Calculated properties

## Ni₄Mg₃Ca₃O₁₂ (No. 65)
PBEsol results
remark: doubtful: the cell and its end members may not have kept one structure
excess enthalpy over a mechanical mixture of I4/mmm Ca₃Ni₂O₆ and I4/mmm Mg₃Ni₂O₆: 17.56 meV/atom